r2SCAN meta-GGA predicts that the (0001) face of Zr2CaLi2N4 (R-3m, No. 166) has an IP of 2.4 eV.
r2SCAN meta-GGA predicts that the (001) surface of SrSO4 (I41/a) has an IP of 7.1 eV.
r2SCAN meta-GGA predicts that the (110) face of Ta2MgO6 (Pbcn, No. 60) has an IP of 8.0 eV.
r2SCAN meta-GGA gives the (010) face of Al6MgGeP8 (Pmn21, No. 31) an IP of 5.7 eV.